| compound | case | method | result |
|---|---|---|---|
| gaseous Ta(OMe)3⁺ | doublet, cation of: trimethoxotantalum | ωB97X-D3(BJ) | Hirshfeld atomic charge of Ta 0.96 e; Hirshfeld partial charge of each methoxide ligand 0.01 e; net Hirshfeld spin population at the Ta site 0.99; ρ$_{spin}$(Hirshfeld) per OMe ligand 0.01 |
| gaseous TaCl4(OCH2CF3) | name: tetrachloro(2,2,2-trifluoroethoxo)tantalum | ωB97X-D3(BJ) | Hirshfeld atomic charge of Ta 0.65 e; lowest Cl Hirshfeld atomic charge -0.18 e; maximum Hirshfeld partial charge among the Cl atoms -0.11 e; Hirshfeld charge on the 2,2,2-trifluoroethoxo ligand -0.11 e |
| gaseous TaF5(thf) | name: pentafluoro(tetrahydrofuran)tantalum | ωB97X-D3(BJ) | Hirshfeld atomic charge of Ta 0.87 e; lowest F Hirshfeld atomic charge -0.24 e; maximum Hirshfeld partial charge among the F atoms -0.20 e; Hirshfeld charge on the tetrahydrofuran ligand 0.32 e |
| gaseous Ta(OH)4⁺ | singlet, cation of: tetrahydroxotantalum | ωB97X-D3(BJ) | Hirshfeld atomic charge of Ta 1.12 e; Hirshfeld partial charge of each hydroxide ligand -0.03 e |
| gaseous TaF5(py)⁻ | doublet, anion of: pentafluoro(pyridine)tantalum | ωB97X-D3(BJ) | Hirshfeld atomic charge of Ta 0.78 e; lowest F Hirshfeld atomic charge -0.29 e; maximum Hirshfeld partial charge among the F atoms -0.27 e; Hirshfeld charge on the pyridine ligand -0.39 e; net Hirshfeld spin population at the Ta site 0.11; per-atom F Hirshfeld spin population 0.01 |
| gaseous TaCl4(NMe2)⁻ | doublet, anion of: tetrachloro(dimethylamido)tantalum | ωB97X-D3(BJ) | Hirshfeld atomic charge of Ta 0.47 e; lowest Cl Hirshfeld atomic charge -0.33 e; maximum Hirshfeld partial charge among the Cl atoms -0.29 e; Hirshfeld charge of the dimethylamido group -0.23 e; net Hirshfeld spin population at the Ta site 0.79; minimum Cl atomic spin population (Hirshfeld) 0.02 |
| gaseous TaCl4(OiPr)⁺ | doublet, cation of: tetrachloro(isopropoxo)tantalum | ωB97X-D3(BJ) | Hirshfeld atomic charge of Ta 0.72 e; lowest Cl Hirshfeld atomic charge -0.03 e; maximum Hirshfeld partial charge among the Cl atoms 0.08 e; Hirshfeld (stockholder) charge of the isopropoxy moiety 0.18 e; net Hirshfeld spin population at the Ta site 0.01; minimum Cl atomic spin population (Hirshfeld) 0.00 |
| gaseous Ta(NtBu)(NEt2)⁺ | doublet, rearranged, cation of: (tert-butylimido)(diethylamido)tantalum | ωB97X-D3(BJ) | Hirshfeld atomic charge of Ta 0.77 e; net Hirshfeld spin population at the Ta site 0.98 |
| gaseous TaCl4(OSiH3)⁻ | doublet, anion of: tetrachloro(siloxo)tantalum | ωB97X-D3(BJ) | Hirshfeld atomic charge of Ta 0.49 e; lowest Cl Hirshfeld atomic charge -0.34 e; maximum Hirshfeld partial charge among the Cl atoms -0.27 e; Hirshfeld charge on the siloxo ligand -0.29 e; net Hirshfeld spin population at the Ta site 0.78; minimum Cl atomic spin population (Hirshfeld) 0.05 |
| gaseous Ta(SiMe3)Cl4⁺ | doublet, rearranged, cation of: tetrachloro(trimethylsilyl)tantalum | ωB97X-D3(BJ) | Hirshfeld atomic charge of Ta 0.61 e; lowest Cl Hirshfeld atomic charge -0.06 e; maximum Hirshfeld partial charge among the Cl atoms 0.05 e; net Hirshfeld spin population at the Ta site 0.78; minimum Cl atomic spin population (Hirshfeld) 0.03; highest Cl Hirshfeld spin population 0.06 |
| gaseous TaCl5(CO)⁻ | doublet, anion of: carbonylpentachlorotantalum | ωB97X-D3(BJ) | Hirshfeld atomic charge of Ta 0.38 e; lowest Cl Hirshfeld atomic charge -0.32 e; maximum Hirshfeld partial charge among the Cl atoms -0.23 e; Hirshfeld charge of the carbonyl ligand -0.01 e; net Hirshfeld spin population at the Ta site 0.61; minimum Cl atomic spin population (Hirshfeld) 0.01 |
| gaseous TaO(OH)2 | name: dihydroxooxotantalum | ωB97X-D3(BJ) | Hirshfeld atomic charge of Ta 0.75 e; charge from Hirshfeld population analysis on the lone O bound to the central Ta -0.43 e; Hirshfeld partial charge of each hydroxide ligand -0.16 e; net Hirshfeld spin population at the Ta site 0.98; Hirshfeld spin density on the terminal O of the central Ta atom 0.00; Hirshfeld spin population on each OH ligand 0.01 |